PET-OMat-S (machine-learned potential) gives CaCoSb2(101) in P4/nmm (7.8 Å thin film) an E_surf of 0.48 J m⁻².

PET-OMAD-S (machine-learned potential) gives WMo3C4(100) in Pmn2_1 (7.2 Å thin film) an E_surf of 3.71 J m⁻².

HISS gives ScTa4Fe5(110) in P4/mmm (4.3 Å thin film) (remark: doubtful: it includes the strain energy of another functional's geometry) an E_surf of 2.26 J m⁻².

BEEF-vdW predicts that LaFeSi2(100) in Cmcm (6.2 Å thin film) (remark: doubtful: it includes the strain energy of another functional's geometry) has an E_surf of 1.60 J m⁻².

PET-OMat-S (machine-learned potential) gives Ta6RhPt5(001) in Immm (5.9 Å thin film) an E_surf of 2.42 J m⁻².

r²SCAN predicts that RbInPo(110) in Cmcm (8.9 Å thin film) has an E_surf of 0.36 J m⁻².

r²SCAN predicts that TlAuI6(110) in C2/m (12.9 Å thin film) has an E_surf of 0.07 J m⁻².

HSE predicts that Mg3La4Ge(110) in P4/mmm (13.9 Å thin film) (remark: doubtful: it includes the strain energy of another functional's geometry) has an E_surf of 0.81 J m⁻².